First-principles data

Co$_2$NiCuAl$_4$ in Pmm2, No. 25, Ru atom occupying a Co lattice site (RuCo) (site 1 of 2), 1 in 8
functional: HSE06
ΔE$_{sub}$: -1.22 eV